DFT results

[r²SCAN ΔSCF on r²SCAN+rVV10 geometries] HfO₂(1̄11) (monoclinic, clean surface), C atom (bonded to H and 2 C; one of 3 alike) of intact adsorbed pyridine, coverage 0.76 per nm² (remark: its lab check passed, but had no case like this): BE(C 1s) relative to E_vac of the surface prior to adsorption (single-line experimental calibration) = 290.90 eV
[r²SCAN ΔSCF on r²SCAN+rVV10 geometries] hydroxylated α-cristobalite SiO₂(101) (single silanols, 4.9 OH/nm²), C atom (in C2H7AlN; bonded to 2 H, C and Al) of the adsorbed product of the step O-AlEt2* + NH3 → O-AlEt(NH2)* + C2H6 (earlier: AlEt3 monomer binds at O-H and loses Et as C2H6), coverage 0.61 per nm² (remark: its lab check passed, but had no case like this; the product may have lower forms): BE(C 1s) relative to E_vac of the surface prior to adsorption (single-line experimental calibration) = 288.98 eV
[r²SCAN ΔSCF on r²SCAN+rVV10 geometries] bare Mo(110), C atom (bonded to O and 2 C, and to Mo of the surface; C-O 1.46 Å, C-C 1.47 to 1.50 Å, C-surface Mo 2.16 Å) of intact adsorbed hexafluoroacetylacetone (enol), coverage 0.89 per nm² (remark: its lab check passed, but had no case like this): BE(C 1s) relative to the Fermi edge with single-line experimental calibration = 286.04 eV
[r²SCAN ΔSCF on r²SCAN+rVV10 geometries] Ru(0001) surface with a 1/4 ML p(2×2) oxygen adlayer in hcp hollow sites, C atom (in C2H5Zn; bonded to 2 H, C and Zn) of the adsorbed product of the step ZnEt2 → ZnEt* + Et*, coverage 0.99 per nm² (remark: its lab check passed, but had no case like this; the product may have lower forms): BE(C 1s) relative to the Fermi edge with single-line experimental calibration = 283.17 eV
[HSE06 ΔSCF on r²SCAN+rVV10 geometries] Al₂O₃ (amorphous, 7.2 surface F per nm²), C atom (bonded to 3 H and C) of intact adsorbed EtOH, coverage 0.90 per nm² (remark: its lab check passed, but had no case like this; one small patch, and a learned potential made the glass; the surface is metastable, as it has a lower form): BE(C 1s) relative to E_vac of the surface prior to adsorption (single-line experimental calibration) = 291.62 eV
[HSE06 ΔSCF on r²SCAN+rVV10 geometries] Ge(100)-p(2×2) (clean, buckled dimers), C atom (bonded to H and 2 C) of intact adsorbed acetylacetone (enol), coverage 0.78 per nm²: BE(C 1s) relative to E_vac of the surface prior to adsorption (single-line experimental calibration) = 288.50 eV
[r²SCAN ΔSCF on r²SCAN+rVV10 geometries] bare Ir(111), C atom (bonded to H and 2 C, and to Ir of the surface; one of 5 alike) of intact adsorbed aniline, coverage 0.98 per nm² (remark: its lab check passed, but had no case like this): BE(C 1s) relative to the Fermi edge with single-line experimental calibration = 284.39 eV
[r²SCAN ΔSCF on r²SCAN+rVV10 geometries] bare RuAl (110) substrate, C atom (bonded to 3 H and C; one of 2 alike) of intact adsorbed AlMe2(OiPr), coverage 1.00 per nm² (remark: its lab check passed, but had no case like this; at best metastable, as a reacted form is lower): BE(C 1s) relative to the Fermi edge with single-line experimental calibration = 284.63 eV